First-principles data

AlKSeTe (I2_12_12_1), +1.2% uniaxial deformation along [010] | r2SCAN | maximum distance from Te to its first-shell neighbors: 2.628 Å | ⟨ε_⊥⟩: -0.485 %
Sr2NaO6I (Fm-3m) | MACE-MPA-0 (machine-learned potential) | E_f: -1.9 eV per atom